First-principles data

surface reaction Al(CH3CH(CH2)CH3)Cl(ads) → AlCl(ads) + CH3CH(CH2)CH3(ads) on aluminum-terminated Ni2Al3(10-11)
functional: harmonic transition-state theory on r2SCAN+rVV10//rev-vdW-DF2
remark: the same calculation in rev-vdW-DF2 missed its lab check on barriers; the barrier may be too low, as DFT didn't follow the whole path
log10(k_f/s⁻¹) at 200 °C: 8.0
log10(k_f/s⁻¹) at 300 °C: 8.8
log10(k_f/s⁻¹) at 400 °C: 9.3
300 °C reverse rate constant per site at unit coverages, log10(k/s⁻¹): 5.2

interstitial O in the GeO2/Ge(001) interface region, 7.6 Å into the Ge from interface 1, bonded to 2 Ge at charge 0, Fermi level at the VBM of Ge, against O2 molecules
functional: HSE
remark: one site in one model; not converged with the cell's size; not checked against measurements
E_f (q = 0): -1.37 eV

alpha-quartz SiO2 (No. 154), Hf–Sn complex (Hf_Si–Sn_Si), charge -1, spin 1/2, about C1 symmetry, nucleus: Si with 4 O at 1.59 to 1.64 Å, 3.03 Å from the atom with the most spin
functional: DD-PBE0 on HSE06 geometries
remark: a lower, rearranged state exists; the isotropic part lacks core polarization
A_iso(²⁹Si): 9.51 MHz
axial spin-dipolar term b of the ²⁹Si A-tensor (A∥ = a_iso + 2b): -0.47 MHz

gas-phase protolysis SiH(N(CH3)2)3 + PH3 → CH3N(CH3)SiH(PH2)N(CH3)CH3 + HN(CH3)2
functional: transition-state theory with Eckart tunneling on r2SCAN-D4//ωB97X-D3(BJ)
remark: the same calculation in ωB97M-V missed its lab check on rates
common logarithm of the high-pressure limiting rate coefficient in cm³ molecule⁻¹ s⁻¹ at 100 °C: -33.3
common logarithm of the high-pressure limiting rate coefficient in cm³ molecule⁻¹ s⁻¹ at 200 °C: -29.2
common logarithm of the high-pressure limiting rate coefficient in cm³ molecule⁻¹ s⁻¹ at 300 °C: -26.4
common logarithm of the high-pressure limiting rate coefficient in cm³ molecule⁻¹ s⁻¹ at 400 °C: -24.5

reaction Ni(CH2CHCH2)(Cp)* → Ni(cyclo[CCHCHCHCH])(CH2CHCH2)* + H* on Ni-terminated δ-Ni2Si(100) (axes b < a < c) precovered with 2.9 N(CH3)2 per nm², A = 1.05 nm²
functional: harmonic transition-state theory on RPBE//rev-vdW-DF2
remark: the layer rearranges into a higher form than its reference, and a lower one may exist; may be too fast, as any rise to the separated fragments isn't counted
log10(reaction probability per collision from the gas) at 300 °C, site blocking by the layer ignored: -21.4

amorphous In-Ga-Zn oxide (In:Ga:Zn = 1:3:6), O atom (bonded to 4 Zn; 2.61 Å from the defect) at interstitial H (charge -1; as a hydroxyl; nearest metals Zn at 2.2 Å, Zn at 2.4 Å, Ga at 2.4 Å, Zn at 2.7 Å and Zn at 2.8 Å)
functional: HSE06 on r2SCAN geometries
remark: such values missed their lab check; a learned potential made the glass; metals trap two of the electrons, and in HSE06 such forms are almost never as stable as charge +1; includes a lasting rearrangement of the glass
¹⁷O QCC (C_Q): -2.79 MHz

zincblende BN, vanadium at the B position, charge -1, spin 3/2, about C3v symmetry, nucleus: N with 3 B at 1.50 to 1.51 Å and 1 V at 1.86 Å, 1.86 Å from the atom with the most spin, mean of 3 alike
functional: r2SCAN on HSE06 geometries
remark: in a test radical the isotropic part was over 25% off the all-electron value
a_iso(¹⁴N): -2.16 MHz
¹⁴N anisotropic hyperfine constant b (A∥ = a + 2b): -0.27 MHz

Si3N4 film on the Si(111) substrate, N vacancy (charge +1; 3.6 Å into the amorphous Si3N4 from the interface; nearest its centre are Si at 1.2 Å, Si at 1.4 Å and N at 2.1 Å) in a stack
functional: PBEsol on HSE06 geometries
remark: atoms' shifts narrowly missed their lab check; one small model of the interface; atoms move off their sites
defect-induced Si 2p BE shift in the initial-state approximation (one atom, 1.2 Å from the defect center): 0.39 eV
defect-induced Si 2p BE shift in the initial-state approximation (one atom, 1.4 Å from the defect center): 0.36 eV
defect-induced N 1s BE shift in the initial-state approximation (one atom, 2.1 Å from the defect center): -0.01 eV
defect-induced N 1s BE shift in the initial-state approximation (one atom, 2.5 Å from the defect center): 0.30 eV
initial-state ΔBE(N 1s) due to the defect (single atom, 3rd highest ΔBE of 3 site types 2.6 Å from defect center): -0.56 eV
initial-state N 1s BE shift due to the defect for the atom with the 2nd highest of 3 distinct values 2.6 Å from its center: -0.01 eV

a-InZnO (In:Zn = 1:2), O atom (bonded to 1 In and 3 Zn; 3.37 Å from the defect) at an O vacancy (charge 0; the missing O was bonded to 1 In and 3 Zn; nearest metals Zn at 1.7 Å, In at 2.4 Å, Zn at 2.4 Å, Zn at 2.7 Å and Zn at 3.0 Å)
functional: r²SCAN
remark: such values missed their lab check; a learned potential made the glass
¹⁷O QCC (C_Q): -2.04 MHz
EFG asymmetry parameter η: 0.75

rocksalt-structured AlN with 6.25% of its cation sites taken by Mg and 2.08% by W, zero stress, one Al44Mg3WN48 special quasirandom structure (SQS)
functional: GGA-PBEsol
remark: the same calculation in r2SCAN+rVV10 missed its lab check
energy referenced to the wurtzite polymorph: 156.6 meV per formula unit

reaction Al(N(CH3)3)* → Al* + N(CH3)3* on Al/Cu-terminated θ-CuAl2(101)
functional: r2SCAN+rVV10//rev-vdW-DF2
remark: the same calculation in rev-vdW-DF2 missed its lab check
intrinsic activation energy of the surface step, from the adsorbed reactant: 0.86 eV

wz-GaN:Sr,Si with 25% Sr and 25% Si as percentages of all cation sites, unstressed single-domain crystal, disorder represented by a single Ga24Sr12Si12N48 quasirandom cell
functional: r2SCAN+rVV10
remark: not checked against measurements
piezoelectric coefficient e31: -0.28 C/m²
piezoelectric coefficient e15: -0.23 C/m²
effective thin-film piezoelectric coefficient e31,f: -0.40 C/m²